| formula | case | functional | remark | result |
|---|---|---|---|---|
| H loss from SiH2Cl* to give SiHCl* and H* on the Si-terminated (10-11) facet of hexagonal-phase MoSi2 | - | r²SCAN+rVV10//rev-vdW-DF2 | not checked against measurements; a pose with a barely broken bond is lower | reaction energy (each species adsorbed separately) -0.70 eV |
| AlF3_ads → AlF2_ads + F_ads on aluminum-terminated RuAl(100) | - | optB88-vdW//rev-vdW-DF2 | this method puts whole depositions too far uphill | reaction energy (each species adsorbed separately) 0.61 eV |
| reaction Ru(EtCp)* + O* → Ru* + cyclo[C(CH2CH3)(O)CHCHCHCH]* on Ru(0001) | - | optB88-vdW//rev-vdW-DF2 | this method puts whole depositions too far uphill | reaction energy (each species adsorbed separately) 1.58 eV |
| amorphous Si2N2O with 1.7 NH2, 3.4 OH and 3.4 NH per nm² | reaction N-H* + BCl3 → N-BCl2* + HCl, 1.18 nm² cell | HSE06-D3(BJ)//r²SCAN+rVV10 | not checked against measurements; its edge-sharing tetrahedra may be unusually reactive; one patch of a glass that a learned potential made; the slab has a lower form | reaction energy (from the separated reactants to the separated products) -0.50 eV |
| surface reaction AlCl3F* → AlCl3* + F* on the Al-terminated γ-TiAl(110) surface | - | rev-vdW-DF2 | this method puts whole depositions too far uphill | reaction energy (each species adsorbed separately) 0.04 eV |
| elementary step cyclo-C5* → CCCCC* on the Ir(111) surface | ring-C5: a ring of bare carbon atoms | optB88-vdW//rev-vdW-DF2 | not checked against measurements | reaction energy (each species adsorbed separately) -1.55 eV |
| decomposition of adsorbed Ti(CH3CH(CH2)CH3)F3 to adsorbed Ti(CH3C(CH2)CH3)F3 and an adsorbed hydrogen atom on the aluminum-terminated (110) surface of Al3Ti | - | rev-vdW-DF2 | this method puts whole depositions too far uphill | reaction energy (each species adsorbed separately) 0.47 eV |
| elementary step SiI* → I* + Si* on the (100) surface of CoSi terminated by both Co and Si | - | rev-vdW-DF2 | not checked against measurements | reaction energy (each species adsorbed separately) 0.16 eV |
| the reaction MoO2Br2* → MoO2Br* + Br* on Mo(110) precovered with 10.7 O per nm² | 1.12 nm² cell | optB88-vdW//rev-vdW-DF2 | this method puts whole depositions too far uphill; the layer rearranges into a higher form than its reference, and a lower one may exist; it may split as it lands; the layer has a lower arrangement that the search missed | reaction energy (each species adsorbed separately) -0.59 eV |
| reaction Ta(N(CH3)2)5* → Ta(CH3NCH2)(N(CH3)2)4* + H* on Al-terminated Al3Ta(110) | - | RPBE//rev-vdW-DF2 | this method puts whole depositions too far uphill | reaction energy (each species adsorbed separately) 0.66 eV |
| reaction Rh(cod)(Cp)* + O* → Rh(cyclo[CCH2CH2CHCHCH2CH2CH])(Cp)* + OH* on Rh(211) | cod: 1,5-cyclooctadiene | optB88-vdW//rev-vdW-DF2 | this method puts whole depositions too far uphill | reaction energy (each species adsorbed separately) -1.65 eV |
| bare (100) face of TiN | reaction Mo(PhEt)2 → C16H19Mo* + H* (by C-H scission, with the H going to the surface's N; Mo(PhEt)2 = bis(ethylbenzene)molybdenum), 1.16 nm² cell | rev-vdW-DF2//r²SCAN+rVV10 | not checked against measurements; a structure isn't fully relaxed | reaction energy (from the separated reactants to the adsorbed products) -0.07 eV |
| CH2C(CH2)OH* → CH2C(CH2)O* + H* on Cu(111) | - | optB88-vdW//rev-vdW-DF2 | not checked against measurements | reaction energy (each species adsorbed separately) 0.08 eV |
| Si(111) covered by 1 ML H (one per top Si atom) | etch step (*Si)3SiCl + HCl(g) → (*Si)2SiCl2 + *SiH (HCl breaking the Si-Si back bond), 1.15 nm² cell | RPBE//r²SCAN+rVV10 | not checked against measurements; other bonds change too | reaction energy (from the separated reactants to the product) 0.86 eV |
| otherwise clean GaN(10-10), with one In atom in the nearest like top site that isn't bonded to the site | reaction H* + H* → H2(g) (recombinative desorption) at two bonded surface atoms (Ga-H and N-H), 1.32 nm² cell | rev-vdW-DF2//r²SCAN+rVV10 | not checked against measurements | reaction energy (to the separated products) 1.73 eV; reaction energy (to the adsorbed products, before desorption) 1.63 eV; desorption energy of the gaseous product 0.10 eV |
| amorphous SiO2 with 4.1 OH per nm² | reaction O-H* + HfCp(NMe2)3 → O-Hf(C5H5)(NMe2)2* + HNMe2 (HfCp(NMe2)3 = (cyclopentadienyl)tris(dimethylamido)hafnium) at a full inhibitor layer of HCOOH (bound by HCOOH + OH* → CHO2* + H2O; 4.1 per nm²), less one molecule per cell,, 1.45 nm² cell | ωB97M-V//r²SCAN+rVV10 | not checked against measurements; one patch of a glass that a learned potential made; other bonds change too; the slab has a lower form | reaction energy (from the separated reactants to the adsorbed products) -2.11 eV; reaction energy (from the separated reactants to the separated products) -1.64 eV |
| otherwise hydrogen-covered (000-1) face of 4H-SiC with bilayer steps | reaction SiH2Cl2(g) → SiH2Cl* + Cl* (dissociative adsorption) at two neighbouring atoms of a step's edge (bare Si and bare Si), 2.62 nm² cell | ωB97M-V//r²SCAN+rVV10 | not checked against measurements; a structure isn't fully relaxed; its electronic state is in doubt | reaction energy (from the separated reactants to the product) -3.67 eV |
| elementary step SiCl3CH3* + * → CH3* + SiCl3* on Ni(111) | - | r²SCAN+rVV10//rev-vdW-DF2 | not checked against measurements | reaction energy (each species adsorbed separately) -0.77 eV |
| amorphous MoO3 with 4.1 OH/nm² (model of the native oxide on Mo) | reaction O-H* + HfCl4 → O-HfCl3* + HCl at a full inhibitor layer of (dimethylamino)trimethylsilane (bound by SiMe3(NMe2) + H* → SiC3H9* + C2H7N; 2.7 per nm²), 1.46 nm² cell | optB88-vdW//r²SCAN+rVV10 | not checked against measurements; a surface atom is drawn up, over an unknown barrier; one patch of a glass that a learned potential made | reaction energy (from the separated reactants to the separated products) 0.17 eV |
| amorphous HfO2 with 6.7 OH/nm² | reaction [C4H10N]* + HfCl4 → Cl* + [C4H10N]HfCl3 at a full inhibitor layer of butylamine (bound by BuNH2 + OH* → C4H10N* + H2O; 4.2 per nm²), less one molecule per cell,, 1.19 nm² cell | ωB97M-V//r²SCAN+rVV10 | not checked against measurements; in the adsorbed product the ligand only bridges to the surface; one patch of a glass that a learned potential made | reaction energy (from the separated reactants to the adsorbed products) -1.65 eV |
| reaction Mo((CH3)3CN)2(HN(CH3)2)(NH)* → Mo((CH3)3CN)2(NH)* + HN(CH3)2* on Mo/N-terminated β-Mo2N(001) | - | rev-vdW-DF2 | this method puts whole depositions too far uphill | reaction energy (each species adsorbed separately) -0.92 eV |
| fluorinated wurtzite ZnO(10-10), with 11.9 F per nm² | ligand transfer F* + Sn(acac)2 → acac* + SnF(acac), which hands acac to a top Zn atom (originally bonded to 4 F and 1 O), 1.34 nm² cell | rev-vdW-DF2//r²SCAN+rVV10 | not checked against measurements; the product has a lower form; the surface is metastable, as it has a lower form | reaction energy (from the separated reactants to the separated products) -0.21 eV; desorption energy of the gaseous product 1.58 eV |
| the reaction CHCCHCO* → CCCHCO* + H* on Co(0001) | - | rev-vdW-DF2 | not checked against measurements | reaction energy (each species adsorbed separately) 0.34 eV |
| the reaction Ta(NH2)Cl* → TaCl* + NH2* on N-terminated ε-TaN(10-11) | - | optB88-vdW//rev-vdW-DF2 | this method puts whole depositions too far uphill | reaction energy (each species adsorbed separately) -0.09 eV |